{"compound": "c-[CH(SiI)CHCHCHCH] adsorbed on CoSi2(111) with Si termination", "method": "rev-vdW-DF2", "net Bader charge of the adsorbate [e]": -0.86, "ΔWF on adsorption, 1.12 nm² per adsorbate [eV]": -0.45, "highest harmonic vibrational frequency of the adsorbate [cm-1]": 3102}
{"compound": "aqueous conversion of [Ga(S2O3)(H2O)5]⁺ (octahedral, singlet, ligand bound by 1 S) to [Ga(S2O3)(H2O)4]⁺ (octahedral, singlet, ligand bound by 1 S and 1 sulfuryl O)", "system": "balanced by liquid water; ligand, in any protonation state: thiosulfate", "method": "r2SCAN-D4/SMD//B3LYP-D4 with no outer waters", "remark": "not checked against measurements", "change in standard Gibbs free energy at 25 °C [kJ/mol]": 12.0}
{"compound": "isolated neutral Ga–Tl atom pair", "system": "lowest electronic state found, relative to the separated-atom limit", "method": "scalar-relativistic LDA", "remark": "not checked against measurements", "E_int at R = 0.8 Å [eV]": 533.7, "E_int at R = 0.9 Å [eV]": 331.1, "E_int at R = 1 Å [eV]": 208.4}
{"compound": "O dangling bond with a single Al back neighbor near the interface of an amorphous Al2O3 film on monolayer MoS2", "system": "at a depth of 0.3 Å in amorphous Al2O3 from interface 2", "method": "TASK", "remark": "one site in one model; a metastable level in HSE06; includes a wider rearrangement of the stack; the carrier is trapped on other atoms nearby; not converged with the cell's size; the same calculation in HSE06 missed its lab check", "E(+1/0) − Ev, 1L-MoS2 [eV]": 1.73}
{"compound": "gas-phase ion-pair formation e⁻ + Rh(hfac)(C2H4) → Rh(hfac)⁻ + C2H4⁺ + e⁻", "system": "hfac: hexafluoroacetylacetonato", "method": "ωB97M-V//ωB97X-D3(BJ)", "remark": "not checked against measurements; spin-contaminated", "reaction threshold energy from thermochemistry at 0 K [eV]": 10.36}
{"compound": "SiFI2 on the Si-terminated IrSi(011) surface (axes b < a < c)", "method": "optB88-vdW//rev-vdW-DF2", "remark": "the same calculation in rev-vdW-DF2 missed its lab check; some starts fell apart, so it may be short-lived", "formation energy referenced to gas-phase HF, SiH4, HI and H2 [eV]": -4.51}
{"compound": "bare Co(0001)", "system": "reaction Hacac → acac* + H* (by O-H scission; Hacac = acetylacetone (enol)), 0.84 nm² cell", "method": "rev-vdW-DF2//r2SCAN+rVV10", "remark": "not checked against measurements", "reaction energy with the products still adsorbed, referenced to the separated reactants [eV]": -1.45}
{"compound": "Pd", "space_group": "Fm-3m", "system": "in shear on (111) along [1-10], other stresses relaxed", "method": "r2SCAN", "remark": "a lower, probably false magnetic state was set aside", "strain energy at 14% shear strain [meV/atom]": 15.8, "strain energy at 15.8% shear strain [meV/atom]": 19.2, "strain energy at 16.6% shear strain [meV/atom]": 21.1, "strain energy at 17.5% shear strain [meV/atom]": 22.9, "strain energy at 19.2% shear strain [meV/atom]": 26.7, "strain energy at 21% shear strain [meV/atom]": 30.0}
{"compound": "Si dangling bond with back-bonds to two Si and one O near the interface between SiO2 and Si0.75Ge0.25(001) pseudomorphic to Si", "system": "0.7 Å into the Si0.75Ge0.25 from interface 2, total charge 0, reaction: Si• + H2O → Si-OH + H", "method": "HISS", "remark": "one path at one site in one model; the released atom ends up bonded, not free; an end point may not be fully relaxed; more than one step, with one saddle converged; not checked against measurements", "energy of the transition state relative to the final state [eV]": 1.23}
{"compound": "3C-SiC", "space_group": "F-43m, #216", "system": "zinc on the silicon site, [defect] = 1×10²⁰ cm⁻³, q = -2, ignoring scattering from mobile carriers", "method": "PBEsol (partly with r2SCAN force constants) + T-matrix and Boltzmann transport", "remark": "the same calculation in r2SCAN missed its lab check on dopants that give free carriers; the defect's scattering is probably a little low", "mode-averaged phonon-defect scattering rate at ν = 2 THz [ns⁻¹]": 0.26, "mode-averaged phonon-defect scattering rate at ν = 3 THz [ns⁻¹]": 2.4, "mode-averaged phonon-defect scattering rate at ν = 4 THz [ns⁻¹]": 25, "mode-averaged phonon-defect scattering rate at ν = 6 THz [ns⁻¹]": 170, "mode-averaged phonon-defect scattering rate at ν = 8 THz [ns⁻¹]": 80, "mode-averaged phonon-defect scattering rate at ν = 12 THz [ns⁻¹]": 95}
{"compound": "free-standing SnO monolayer with an Ti adatom", "method": "dielectric-dependent range-separated hybrid r2SCAN", "remark": "the same atoms are lower as another defect; such values missed their lab check", "E(2+/1+) - E_VBM [eV]": 1.81, "E_CBM - E(2+/1+) [eV]": 3.81, "vacuum-referenced (+2/+1) charge transition level [eV]": -5.25, "E(1+/0) - E_VBM [eV]": 3.03, "E_CBM - E(1+/0) [eV]": 2.59, "vacuum-referenced (+1/0) charge transition level [eV]": -4.02}
{"compound": "non-crystalline In–Ga–Zn oxide with [In]:[Ga]:[Zn] = 4:2:3", "system": "O atom (bonded to 2 In and 2 Zn; 3.18 Å from the defect) at an O vacancy (charge 0; the missing O was bonded to 1 In, 1 Ga and 2 Zn; nearest metals Ga at 1.7 Å, Zn at 1.9 Å, Zn at 2.0 Å, In at 2.9 Å and Ga at 3.2 Å)", "method": "HSE06 on r2SCAN geometries", "remark": "such values missed their lab check; a learned potential made the glass", "¹⁷O NMR quadrupolar coupling parameter C_Q [MHz]": 2.68}
{"compound": "fluorinated anatase TiO2(001), with 4.7 terminal F per nm²", "system": "etch step *TiF + *O + HF(g) + H2O(g) → *TiF-F + *O-H + H2O(g) (HF splitting its H-F bond over TiF and O, with H2O as the proton's relay), lateral cell area of 1.28 nm²", "method": "ωB97M-V//r2SCAN+rVV10", "remark": "not checked against measurements; a barrierless path may exist; a higher saddle may lie on the way; the saddle covers only a later part of the step; the saddle covers only part of the step", "energy barrier of the back reaction from the adsorbed products [eV]": 0.46}
{"compound": "InGaZnO4 quenched into the amorphous state at 270 K ps⁻¹", "system": "In atom (bonded to 5 O; 3.47 Å from the defect) at an O vacancy holding one H (charge +1; as H on metal; the missing O was bonded to 2 In and 2 Zn; nearest metals Zn at 2.0 Å, Zn at 2.0 Å, In at 2.1 Å, Zn at 3.2 Å and Ga at 3.3 Å)", "method": "LAK on r2SCAN geometries", "remark": "such values missed their lab check, which had only other elements; a learned potential made the glass; includes a lasting rearrangement of the glass", "¹¹⁵In nuclear quadrupole coupling constant (C_Q) [MHz]": -260}
{"compound": "TaSi2", "space_group": "P6222, #180", "system": "Ti dissolved, element-rich limits at μi = μi(pure element) or where a vacancy formation energy reaches zero, other compounds neglected", "method": "PBEsol on r2SCAN geometries", "remark": "the same calculation in r2SCAN missed its lab check; this route is in doubt", "equilibrium Ea for Ta-vacancy-assisted diffusion from the ground-state site, Ta-rich [eV]": 8.84, "Q (V_Ta mechanism, equilibrium, Si-rich, from the most stable site) [eV]": 7.10}
{"compound": "dissociative electron ionisation of an isolated HNCO molecule into HNC⁺, atomic oxygen and 2 outgoing electrons", "system": "parent molecule: isocyanic acid", "method": "r2SCAN-D4//ωB97X-D3(BJ)", "reaction threshold energy from thermochemistry at 0 K [eV]": 18.00}